DFT results

Task: estimate the r2SCAN meta-GGA result for a 2D slab of CeLaTe6 (-1% in-plane biaxial strain) (remark: doubtful).
Answer: work function 4.88 eV

Q: What does GGA-PBEsol give for a 2D slab of MoReS2Se2 (-1.6% in-plane biaxial strain) (remark: doubtful)?
A: The work function is 4.38 eV.

Task: estimate the GGA-PBEsol result for a sheet of NbCoTe2 (-2% biaxial strain in its plane).
Answer: work function 4.36 eV

Q: What does r2SCAN meta-GGA give for a 2D slab of TiTe2 (+1.2% in-plane biaxial strain)?
A: The work function is 4.98 eV.

Q: What does GGA-PBE give for a sheet of TaNbS2Se2 (-2% uniaxial strain along a shortest lattice vector)?
A: The work function is 4.97 eV.

Task: estimate the GGA-PBEsol result for a sheet of WZrS4 (on the lattice of WMoS4).
Answer: work function 5.90 eV

Task: estimate the GGA-PBEsol result for a 2D slab of TaWSe4 (+2.25% in-plane biaxial strain).
Answer: work function 5.41 eV

Q: What does GGA-PBEsol give for a sheet of CrGeTe3 (-1.2% biaxial strain in its plane)?
A: The work function is 4.68 eV.

Task: estimate the MS2 result for a 2D slab of MoTe2.
Answer: work function 4.64 eV

Task: estimate the GGA-PBEsol result for a sheet of Hf2Sn2TeS3Se4 (-2% biaxial strain in its plane).
Answer: work function 5.78 eV

Task: estimate the revPBE result for a 2D slab of WV2S6 (remark: doubtful).
Answer: work function 5.84 eV

Task: estimate the GGA-PBEsol result for a sheet of WMoO6 (remark: doubtful).
Answer: work function 7.93 eV